Simulation summary

Crystal & Space group & Case & Method & Result \\
\hline
cubic MoCo$_2$Al & #225 & - & PBE & total magnetic moment per atom 0.69 μ_B/atom \\
trigonal Al$_2$Cu & #164 & +1.5% uniaxial strain along [1-100] & r2SCAN & lowest zone-center optical phonon frequency (negative if imaginary) 161.5 cm^-1 \\
rhombohedral ScAlO$_3$ & #160 & - & PBEsol & conduction-band effective mass 1.50 m₀ \\
monoclinic Cr$_3$Se$_4$ & #12 & - & PBE & total magnetic moment per atom 1.42 μ_B/atom \\